{"compound": "Mg3SeTe2", "space_group": "P3m1", "method": "DFT (PBEsol)", "static dielectric constant": 7.9}